Calculated properties

compound  symmetry  theory  mean Bader atomic volume of yttrium [Å3]  mean Bader atomic volume of hafnium [Å3]  mean Bader atomic volume of iridium [Å3]  mean Bader atomic volume of silicon [Å3]
Y2HfIr4Si3  P-4m2  r²SCAN  14.6  13.4  23.9  12.5